Simulation summary

formula	system	method	remark	result
F atom loss from gaseous BiF4 to form BiF3	-	ωB97M-V//ωB97X-D3(BJ)	not checked against measurements	dissociation energy at 0 K 0.95 eV
MgSiO3 in the amorphous state	reaction Si-O + H2O → Si-OH + H-O of one molecule with one Si-O bond, at a representative 1.62 Å Si–O bond, with the attacked Si coordinated by 4 O, and the leaving O by 1 Si and 2 Mg at 98° and 130° to that bond	PBE0-D3(BJ) on r2SCAN+rVV10 geometries	a learned potential made the glass	calculated band gap at Γ of the host cell before the molecule is added 6.43 eV; calculated zone-centre energy gap of the cell before the neighbouring molecule reacts 6.57 eV
ZnF2 adsorbed on the Ir(111) surface	-	rev-vdW-DF2	this method missed its lab check on binding energies	adsorption Gibbs free energy ΔG_ads(T, p) at T = 200 °C and p = 10 Pa, harmonic approximation -0.28 eV; adsorption Gibbs free energy ΔG_ads(T, p) at T = 300 °C and p = 10 Pa, harmonic approximation -0.06 eV; adsorption Gibbs free energy ΔG_ads(T, p) at T = 400 °C and p = 10 Pa, harmonic approximation 0.15 eV
pristine Cu(111)	reaction [C2H3O2]* + HfI4 → I* + [C2H3O2]HfI3* at a full inhibitor layer of acetic acid (bound by AcOH → C2H3O2* + ½ H2; 6.7 per nm²), less one molecule per cell,, A = 1.48 nm², P = 10 Pa	transition-state theory on r2SCAN+rVV10	not checked against measurements; from a constrained structure, not a true saddle; the top may be a constrained point on the way into the layer; with estimated vibrations	log10 of the net rate per site in s⁻¹ at 150 °C, ignoring competing reactions 0.6; log10 of the net rate per site in s⁻¹ at 250 °C, ignoring competing reactions 0.5; log10 of the net rate per site in s⁻¹ at 350 °C, ignoring competing reactions 0.4
single gas-phase pair of neutral Cu and Ag atoms	lowest-energy electronic solution found, vs. two non-interacting atoms	scalar-relativistic Hartree-Fock	not checked against measurements	energy relative to the separated atoms at R = 2.2 Å 0.169 eV
SiO2 on (001) silicon (model 2)	Si dangling bond (backed by three Si, a model of the Pb1 centre) near the interface, 1.1 Å into the Si from interface 2, total charge 0, reaction: Si-H → H in one of that atom's back bonds	RPBE	one path at one site in one model; the bonds that change differ from those named; an end point may not be fully relaxed; more than one step, with one saddle converged; the path dips below its end; the same calculation in HSE06 missed its lab check	back-reaction barrier, E_b,rev 0.39 eV
•C≡Si3 center with H added close to the SiO2/4H-SiC{0001} interface of model 3	in the 4H-SiC, 0.9 Å away from interface 2 with SiO2, C face (000-1)	HISS	one site in one model; a lower structure may be missing; the same calculation in HSE06 missed its lab check	hydrogen binding energy (positive when bound, relative to the free atom) for a charge-conserving reaction at q = 0 4.47 eV; hydrogen binding energy referenced to the isolated atom (ε_F = E_VBM of 4H-SiC, positive if favorable) 4.47 eV; binding energy relative to an isolated H atom with the Fermi level at midgap of 4H-SiC (positive = bound) 4.47 eV; H binding energy relative to the gas-phase atom (positive when bound, electron chemical potential at the 4H-SiC CBM) 2.95 eV
the reaction Al(CH3CH(CH2)CH3)* → Al* + CH3CH(CH2)CH3* on Al-terminated Al3Ti(110)	-	rev-vdW-DF2	this method missed its lab check	E_a from the adsorbed reactant 1.08 eV
diamond cubic Si	Be at a substitutional site, charge -2, Td symmetry, local vibrational mode: the only one, 3-fold degenerate	DFT (r2SCAN)	-	harm. freq. 589 cm⁻¹; harmonic mode frequency ω (64-site supercell, Brillouin zone sampled at one point) 603 cm⁻¹
reaction Ni(acac)* → Ni* + acac* on Al/Ni-terminated NiAl(110) precovered with 12.8 Al per nm²	0.94 nm² cell, acac: acetylacetonate	optB88-vdW//rev-vdW-DF2	the same calculation in rev-vdW-DF2 missed its lab check on clean surfaces' barriers; the surface itself rearranges	reverse barrier height, E_b,rev, from products at infinite separation on the surface 1.08 eV
amorphous In-Ga-Zn-O (In:Ga:Zn = 4:1:1)	O atom (bonded to 4 In; 2.94 Å from the defect) at an O vacancy holding one H (charge +1; as H on metal; the missing O was bonded to 2 In and 1 Ga; nearest metals In at 2.0 Å, In at 2.2 Å, Ga at 2.9 Å, In at 3.3 Å and In at 3.9 Å)	LAK on r2SCAN geometries	such values missed their lab check; a learned potential made the glass; includes a lasting rearrangement of the glass	¹⁷O QCC (C_Q) -2.02 MHz
substrate-free brookite-type TiO2 film ((001) orientation, 6 cation layers)	orientation referred to a 9.2 Å × 5.4 Å × 5.1 Å cell, in-plane strain ε_xx = ε_yy = +2%, uncovered faces	one-shot HSE06 on r2SCAN+rVV10 orbitals and geometries	not checked against measurements	surface energy σ (mean of both faces, relative to the equally strained crystal) 0.82 J m⁻²